Crystal & System & Functional & Remark & B 1s binding energy (referenced to the vacuum level of the adsorbate-free surface, calibrated to one measured line) [eV] \\
\hline
F- and NH-terminated amorphous Si$_3$N$_4$ (4.3 and 4.3 per nm², respectively) & B atom (bonded to 3 Cl, and to N of the surface) of intact adsorbed BCl3, adsorption density 0.86 nm⁻² & HSE06 ΔSCF on r²SCAN+rVV10 geometries & its lab check passed, but had no case like this; one small patch, and a learned potential made the glass; the surface is metastable, as it has a lower form & 197.08 \\